At the r²SCAN level, ZrSc3O6 (P21/m) shows a real relative permittivity (n² − k²) at 633 nm of 2.6 and an imaginary part of the dielectric constant at a wavelength of 633 nm of 4.2. At the r2SCAN+rVV10 level, PuLiBr5 (C2/c) shows an effective valence band density of states (300 K) of 2.5e+20 cm⁻³, a valence-band separation Ev1 − Ev2 within the VBM spin channel of 0.00 eV and a splitting between the highest spin-up and highest spin-down valence states of 0.29 eV. At the r²SCAN level, Ir2RhMg (Imm2) shows an average Bader volume per Mg atom of 4.9 Å^3, an average Bader volume per Rh atom of 16.5 Å^3 and an average Bader volume per Ir atom of 17.9 Å^3. At the r²SCAN level, CaMnFeSi2 (I-4m2) shows a highest spin moment in any atom-centred sphere of 3.03 μB. At the r²SCAN level, Fe2ZrCP (Cmcm) shows a volume per atom of 12 Å³ per atom. According to r2SCAN+rVV10, C3H18N3Na3O9S3 (R-3) has a band gap pressure coefficient of -32.5 meV/GPa, a computed volumetric deformation potential of the energy gap of 0.81 eV, a computed direct-gap volume deformation potential aV of 0.46 eV and a B of 24.8 GPa. According to r²SCAN, HfNiRuGa (F-43m) has a volume per atom of 15 Å³ per atom. According to r2SCAN+U, MnAcGeO5 (C2/c) has a net magnetization of 0.0 μ_B/atom. At the r²SCAN level, Zn4Pt2Y3 (C2/m) shows a real relative permittivity (n² − k²) at 633 nm of -9.9 and an imaginary part of the dielectric constant at a wavelength of 633 nm of 12. At the HSE06 level, CaCs4Br6 (R-3c) shows a computed VBM–CBM gap of 5.5 eV. According to r²SCAN, CaY3Co (Pm-3m) has an interband ε2 at 0.5 eV of 49, an interband ε2 at 0.75 eV of 30, an interband ε2 at 1 eV of 24, an interband ε2 at 1.25 eV of 21, an interband ε2 at 1.5 eV of 22 and an interband ε2 at 2 eV of 16. At the r²SCAN level, ScVP (Pnma) shows a mean Bader effective charge QB of Sc of 1.47 e, a mean Bader effective charge QB of V of 0.48 e and a mean Bader effective charge QB of P of -1.95 e.